Computed values

- CuLaF₅ (C2/c): DFT-r2SCAN energy above hull (E_hull) 106 meV atom⁻¹, cohesive energy 5.00 eV/atom, density ρ 4.37 g/cm³
- C₂H₂AgN₃ (P1̄): r²SCAN+rVV10 number of 1s electrons per hydrogen atom in filled states 0.7, occupied H 1s band center relative to the valence band maximum -7.33 eV
- Co₄V₃LiSb₄ (I4̄2m): r²SCAN shifted to the HSE06 gap refractive index for 589 nm light polarised normal to the c axis 6.67, c-axis refractive index at 589 nm 6.64
- Sn₂Pt₂NbY (Pmn2₁): DFT-r2SCAN elastic modulus c11 222 GPa, elastic modulus c12 85.2 GPa, elastic modulus c13 95.6 GPa, elastic modulus c22 206 GPa, elastic modulus c23 90.2 GPa, elastic modulus c33 208 GPa
- ScCrNi4 (F-43m): DFT-r2SCAN real dielectric function ε1(633 nm) -8.0, Im(ε) at 633 nm 19
- Ni₃Ge₂ (Pnma): DFT-r2SCAN nearest-neighbour bond length d(Ni–Ge) 2.33 Å
- PdInTe4 (C2/m): r²SCAN+rVV10 ε2^inter(0.5 eV) 58, ε2^inter(0.75 eV) 56, ε2^inter(1 eV) 51, ε2^inter(1.25 eV) 40, ε2^inter(1.5 eV) 34, ε2^inter(2 eV) 18
- BiRbPo₂ (R3̄m): r²SCAN+rVV10 number of 6p electrons per polonium atom in filled states 4.6, occupied Po 6p band center relative to the valence band maximum -1.26 eV
- CuCaSb (P6̄m2): DFT-HSE06 theoretical fundamental gap including spin–orbit effects 0.00 eV
- NiCdCl₅ (C2/c): r²SCAN+U number of 4d electrons per cadmium atom in filled states 10, occupied Cd 4d band center relative to the valence band maximum -6.81 eV, number of 3d electrons per nickel atom in filled states 8.2, occupied Ni 3d band center relative to the valence band maximum -3.48 eV, number of 3p electrons per chlorine atom in filled states 5.5, occupied Cl 3p band center relative to the valence band maximum -1.72 eV
- Mn₃Fe₂WP₆O₂₄ (P1): r²SCAN+U magnetic polarization J 0.34 T
- AlIn₃Hf₁₂ (P4/mmm): DFT-r2SCAN absorption cross section per particle volume (C_abs/V) for a small sphere immersed in water, 400 to 700 nm 15 μm²/μm³, absorption cross section per particle volume (C_abs/V) for a small sphere immersed in water, 700 to 1350 nm 4.0 μm²/μm³
- VYSb₃ (Pbcm): DFT-r2SCAN number of 5p electrons per antimony atom in filled states 3.5, antimony 5p band centre (filled states only, Fermi level at zero) -3.00 eV
- CdTmTlCl₆ (P3̄1c): r²SCAN+rVV10 me* (DOS) 0.76 m₀, effective conduction band density of states (300 K) 1.7e+19 cm^-3, E_CB2 − E_CB1 0.14 eV, effective mass of holes 1.3 m₀, hole density-of-states effective mass 2.5 m₀, hole effective density of states (Nv) at room temperature 9.7e+19 cm^-3
- In₂CuSr₈ (C2/m): DFT-r2SCAN B0 19 GPa
- InSc₇ (Fm3̄m): DFT-r2SCAN absorption cross section per particle volume (C_abs/V) for a small sphere immersed in water, 400 to 700 nm 25 μm²/μm³, absorption cross section per particle volume (C_abs/V) for a small sphere immersed in water, 700 to 1350 nm 5.5 μm²/μm³
- La2Ni3Rh (R-3m): DFT-r2SCAN ΔHf -0.41 eV/atom
- AlGa₂Ag₈ (C2/m): DFT-r2SCAN unscreened free-carrier plasma energy ħω_p 7.16 eV, minimum unscreened plasma energy over polarizations 6.83 eV, lowest plasmon frequency 9.12 eV, −Re(ε)/Im(ε) at a wavelength of 633 nm 1.3, solar absorptance at zero transmittance 21 %, luminous transmittance T_lum for a 10 nm thin film 29 %
- HoDyGeCl₂ (P3m1): r²SCAN+rVV10 shifted to the HSE06 gap refractive index for 589 nm light polarised normal to the c axis 2.12, c-axis refractive index at 589 nm 3.15
- BiSr₄PO (I4mm): r²SCAN+rVV10 bulk/shear modulus ratio 1.50, longitudinal speed of sound 4.18 km/s, transverse sound velocity 2.48 km/s, Debye sound velocity vD 2.75 km/s, T_Debye 266 K, κL,min 0.54 W m⁻¹ K⁻¹
- ZnIrTiSc (F4̄3m): DFT-r2SCAN cell volume per atom 16.2 A^3/atom
- AgGe3Te4 (Pm): r²SCAN+rVV10 cell volume per atom 25.7 A^3/atom
- Ga₂RuLa₂ (C2/m): DFT-r2SCAN elastic modulus c46 10.3 GPa
- ZnCu₂Nb (P4/mmm): DFT-r2SCAN Cu NQCC (absolute value) 0.913 MHz, highest pure quadrupole resonance frequency of copper 0.457 MHz, Zn-site Vzz -0.41 ×10²¹ V/m², EFG asymmetry parameter η at the Zn site 0.00, Zn NQCC (absolute value) 1.21 MHz, highest pure quadrupole resonance frequency of zinc 0.363 MHz